Calculated properties

| crystal | space group | method | remark | energy of mixing from TiMoAl6 and WMoAl6 in the C2/m structure [meV/atom] |
|---|---|---|---|---|
| triclinic Al12Mo2WTi | P-1 | PET-OMat-S (machine-learned potential) | doubtful: the cell and its end members may not have kept one structure | -7.624 |